Calculations on the (001) facet of Ta₂RuPt (space group C2/m) (d_slab = 4.8 Å) with PBEsol yield a surface energy σ of 2.27 J m-2.
With EAM (force field), we obtain for the (100) facet of Au₃Ag₈ (space group C2/m) (d_slab = 13.1 Å) a surface energy σ of 1.06 J m-2.
Calculations on the (100) surface of SrPdRuGe2 (space group I-4m2) (8.4 Å film) with optB88-vdW (remark: doubtful: it includes the strain energy of another functional's geometry) yield a surface energy σ of 1.30 J m-2.
With r2SCAN+D3(BJ)-ATM, we obtain for the (100) facet of SrGaAlSe₄ (space group P4/nbm) (d_slab = 7.7 Å) a surface energy σ of 0.34 J m-2.
Calculations on the (112̄0) facet of IrCo₂Ni (space group P6̄m2) (d_slab = 3.9 Å) with r2SCAN+rVV10 (remark: doubtful: it includes the strain energy of another functional's geometry) yield a surface energy σ of 2.86 J m-2.
Calculations on the (010) surface of AgAuS2 (space group C2/m) (7.2 Å film) with r2SCAN yield a surface energy σ of 1.04 J m-2.
With r2SCAN+D3(BJ), we obtain for the (100) facet of In₄SbSe₃ (space group I4/mmm) (d_slab = 8.8 Å) a surface energy σ of 0.48 J m-2.
Calculations on the (010) facet of monoclinic Ba₂BiSbO₆ (d_slab = 9.0 Å) with BEEF-vdW (remark: doubtful: it includes the strain energy of another functional's geometry) yield a surface energy σ of 1.00 J m-2.